First-principles data

formula  system  functional  remark  result
Ru(0001) slab with H adatoms in threefold fcc sites at full monolayer coverage  O atom (in OH; bonded to H, and to 3 Ru of the surface) of reacted atomic O (turned into OH (with H from the slab, on Ru)), adsorbed at an areal density of 0.99/nm²  RPBE ΔSCF on r2SCAN+rVV10 geometries  other products may be lower  O 1s core-level binding energy relative to E_F (calibrated against one experimental peak) 531.41 eV
otherwise H-covered Si(001)-2×1  reaction SiCl3* + H* → SiCl2* + HCl(g) (elimination from an adsorbed fragment; the group's Cl leaves with the other site's H, and its Si atom bonds to that site) at the two atoms of one dimer (Si-SiCl3 and Si-H), 2.36 nm² cell  r2SCAN+rVV10  -  product-state bond length of the newly formed Si–Si bond 2.31 Å
macedonite (lead titanium oxide)  Sn(Pb) center  DFT-r2SCAN  -  nearest-neighbour distance d_NN of Sn (neighbour: O), charge +2 2.19 Å; displacement of Sn from the lattice site in charge state +2 0.26 Å
gaseous GaMe2(OEt)  name: ethoxodimethylgallium  CCSD(T)//ωB97X-D3(BJ)  not checked against measurements; the ion is at best metastable  adiabatic electron affinity (EA_a) 0.03 eV; vertical photodetachment energy of the anion 0.96 eV
gas-phase reaction Ba(OMe)2 → Ba(OMe) + OMe  -  a collision-limit estimate on ωB97M-V//PBE0-D3(BJ)  not checked against measurements  upper-limit estimate of log10(k_∞ / s⁻¹) at T = 200 °C -26.7; upper-limit estimate of log10(k_∞ / s⁻¹) at T = 300 °C -19.2; upper-limit estimate of log10(k_∞ / s⁻¹) at T = 400 °C -13.9
oxygen vacancy with 2 incorporated hydrogen atoms near the interface of amorphous HfO2 on amorphous InGaZn4O7  a-InGaZn4O7 side of interface 2, d = 0.9 Å  HISS  one site in one model; not checked against measurements  energy released on binding 2 free H atoms at constant charge 0 4.25 eV
α-cristobalite SiO2(101) with 4.9 single silanols per nm²  reaction O-H* + SiMe3Cl + MeNH2 → O-SiMe3* + MeNH2·HCl (first ligand exchange), 1.63 nm² cell  r2SCAN+rVV10  not checked against measurements  joint adsorption energy of the two molecules in the pre-reaction state, bound if negative -1.44 eV; energy of the separated products relative to the separated reactants -0.84 eV; reaction energy for the lowest-energy site found, between separated reactants and separated products -0.91 eV; reaction energy to the adsorbed product state, referenced to the separated reactants, before desorption -2.29 eV; desorption energy of the volatile product 1.45 eV
gaseous Re(CH3)F5  -  ωB97M-V//ωB97X-D3(BJ)  -  ground-state spin multiplicity 2
amorphous Al2O3 with 7.2 F per nm²  surface O atom (bonded to Al, and to Si of the adsorbate; level with the adsorbate-free surface's top heavy atom) beside intact adsorbed SiF4, coverage 0.90 per nm²  r2SCAN+rVV10  one small patch, and a learned potential made the glass; the surface is metastable, as it has a lower form; at best metastable, as a reacted form is lower; a bond of the surface opens  length of the O–Al bond 1.74 Å; surface–adsorbate O–Si bond length 1.58 Å
Ag adatom on a free-standing 1H-MoS2 monolayer with a single top-side S vacancy, biaxially stretched by 4%  -  rev-vdW-DF2 on r2SCAN+rVV10 geometries  not checked against measurements; from below, a trap on the path costs more to leave  energy barrier for penetration through the sheet from above, measured from the landing site 4.10 eV; through-layer migration barrier for an atom landing on the lower face, relative to its landing site 2.58 eV
H/Si0.5Ge0.5(100)-(2×1) at a coverage of one H on each dimer atom  etch step (*Si)SiF3 + HF(g) + H2O(g) → *SiH + H2O(g) + SiF4(g) (HF breaking the last Si-Si back bond, with H2O as the proton's relay; once the site has reacted with 2 HF), site: Si, initial bonds (Å): F 1.58, F 1.59, F 1.59, Si 2.33, bond broken: 2.33 Å, cell area: 1.22 nm²  r2SCAN+rVV10  one random arrangement of the alloy; the saddle covers only a later part of the step  Si-F distance at the transition state (a bond that the reaction forms) 1.64 Å; O-H distance at the transition state (a bond that the reaction forms) 0.98 Å; Si-H distance at the transition state (a bond that the reaction forms) 1.88 Å; fluorine–hydrogen separation in the transition state for the bond that breaks 2.35 Å; oxygen–hydrogen separation in the transition state for the bond that breaks 1.22 Å; TS bond distance of the Si–Si bond cleaved in the reaction 2.79 Å
gaseous BH3(thf)  name: trihydrido(tetrahydrofuran)boron  r2SCAN-D4//ωB97X-D3(BJ)  not checked against measurements; the ion is at best metastable  vertical detachment energy (VDE) of the anion as a loosely bound fragment complex 0.58 eV
surface reaction CH2CHCH(ads) + O(ads) → CH2CHC(ads) + OH(ads) on Ir(111)  -  rev-vdW-DF2  -  C-H separation at the saddle point for the dissociating bond 1.37 Å; TS H···O distance (bond formation) 1.28 Å; abs(ν_imag) at the TS, rigid slab 1594 cm^-1; Bader charge on the adsorbate in the transition state (net) -0.93 e; zero-point energy correction to the forward activation energy -0.15 eV
Co at the coincidence interface of Rh(111) with cubic (3C) SiC(111) terminated by Si  0.75 nm² of interface per solute atom, surface cell ratio 4:3, relative rotation 30°, residual SiC strain 0.7% / 0.7%  RPBE  the same calculation in r2SCAN missed its lab check; an idealized interface, with no sites tried inside the SiC; the conductor would break within itself first  Rice-Wang strengthening energy per solute atom (positive = strengthening, negative = embrittling), solute remaining on the Rh surface -0.20 eV
antipolar orthorhombic (Pbca) Hf0.5Zr0.5O2 with Al on 3.12% of the cation sites and F on 1.56% of the anion sites  stress-free, one quasi-random Zr16Hf15AlO63F cell  r2SCAN+rVV10  not checked against measurements  pseudocubic short-axis length 5.005 Å; intermediate pseudocubic lattice parameter 5.060 Å; longest pseudocubic lattice constant 5.231 Å
vapor-phase oxidative addition (OA) step RhH(CO)3 + H2 → RhH3(CO)3  -  ωB97X-D3(BJ)  -  entropy of reaction at 298 K and 1 bar -129.2 J/(mol K); change in zero-point energy on reaction 18.9 kJ mol⁻¹